First-principles data

Q: What does r²SCAN+rVV10 give for a freestanding HfO₂ membrane with (001) faces and 6 cation layers, derived from the polar oIII polymorph (Pca2_1) (1×2 slab, polar c axis, 3 added F⁻ at the positive face and as many F on O sites at the negative face per 52 Å² cell) (remark: not checked against measurements; it may have no barrier to the lower form; only metastable)?
A: The percentage change from bulk in the separation of cation layers 1 and 2 (labelled from the positively polarised face) is -0.2 %, the percentage change from bulk in the separation of cation layers 2 and 3 (labelled from the positively polarised face) is 0.2 %, the percentage change from bulk in the separation of cation layers 3 and 4 (labelled from the positively polarised face) is 0.2 %, the percentage change from bulk in the separation of cation layers 4 and 5 (labelled from the positively polarised face) is 0.5 % and the percentage change from bulk in the separation of cation layers 5 and 6 (labelled from the positively polarised face) is -0.3 %.

Q: What does r²SCAN+rVV10 give for a vacuum-separated ZrO₂ (110) slab containing 2 cation planes and constructed from the tetragonal structure (space group P42/nmc) (indices for (a, b, c) = (3.6, 3.6, 5.2) Å, 2 H₂O(ads) per 26 Å² on each side) (remark: not checked against measurements)?
A: The surface relaxation of the metal-layer spacing d_1,2 compared with the bulk crystal (first layer outermost, mean of both surfaces) is 0.3 %.